Computed values

DFT-r2SCAN gives monoclinic ErTaO$_{4}$ (erbium orthotantalate) (space group P2/c) (temp. 300 K) a frequency below which heat is carried (50%) of 66 cm-1 and a frequency below which heat is carried (90%) of 298 cm-1.
r2SCAN+rVV10 gives rhombohedral ZrIn$_{3}$Y$_{3}$Te$_{8}$ (space group R$\bar{3}$m) (temp. 300 K) a frequency below which heat is carried (50%) of 34 cm-1 and a frequency below which heat is carried (90%) of 136 cm-1.
DFT-r2SCAN predicts that MgZnS2 (space group P3m1) (at 300 K) has a frequency below which heat is carried (50%) of 53 cm-1 and a frequency below which heat is carried (90%) of 133 cm-1.
DFT-r2SCAN predicts that Mg2ZnBN3 (space group P63/mmc) (at 600 K) has a frequency below which heat is carried (50%) of 132 cm-1 and a frequency below which heat is carried (90%) of 270 cm-1.
DFT-r2SCAN predicts that rhombohedral Ga$_{4}$CdAs$_{4}$Se (space group R3m) (temp. 600 K) has a frequency below which heat is carried (50%) of 67 cm-1 and a frequency below which heat is carried (90%) of 124 cm-1.
r2SCAN+rVV10 predicts that MnIn2Se3S (space group P1) (at 600 K) has a frequency below which heat is carried (50%) of 31 cm-1 and a frequency below which heat is carried (90%) of 56 cm-1.
r2SCAN+rVV10 predicts that cubic BiAgBa$_{2}$ (space group Fm$\bar{3}$m) (temp. 300 K) has a frequency below which heat is carried (50%) of 37 cm-1 and a frequency below which heat is carried (90%) of 74 cm-1.
DFT-r2SCAN gives trigonal PtMnBaO$_{6}$ (space group P312) (temp. 600 K) a frequency below which heat is carried (50%) of 61 cm-1 and a frequency below which heat is carried (90%) of 206 cm-1.
DFT-r2SCAN gives χ-Co$_{3}$W (temp. 600 K) a frequency below which heat is carried (50%) of 111 cm-1 and a frequency below which heat is carried (90%) of 234 cm-1.
DFT-r2SCAN gives monoclinic ZrCrAgS$_{4}$ (space group P2/m) (temp. 300 K) a frequency below which heat is carried (50%) of 118 cm-1 and a frequency below which heat is carried (90%) of 253 cm-1.
DFT-r2SCAN predicts that tetragonal Lu$_{2}$Ge$_{2}$O$_{7}$ (lutetium digermanate) (space group P4$_{1}$2$_{1}$2) (temp. 300 K) has a frequency below which heat is carried (50%) of 54 cm-1 and a frequency below which heat is carried (90%) of 98 cm-1.
r2SCAN+U predicts that knebelite (FeMnSiO$_{4}$) (temp. 600 K) has a frequency below which heat is carried (50%) of 76 cm-1 and a frequency below which heat is carried (90%) of 320 cm-1.